Computed values

Q: What does DFT (PBEsol) give for Hf2TiCrN4 [P2/m] (-1.5% biaxial strain in the (100) plane)?
A: The computed bandgap is 0.00 eV.

Task: estimate the DFT (PBE) result for TiNb2N3 [P-3m1].
Answer: computed bandgap 0.00 eV